DFT results

When the titanium–zinc complex (Ti_{Al}–Zn_{Al}) in wurtzite AlN (charge +1, spin 1/2, about Cs symmetry, nucleus: Al with 4 N at 1.87 to 1.90 Å, 1.9 Å from the atom with the most spin, mean of 2 alike) is calculated with DD-PBE0 on HSE06 geometries, the quadrupole coupling eQVzz/h of ²⁷Al is 4.80 MHz and the net spin on the atom (in its Voronoi cell) is -0.003 electrons.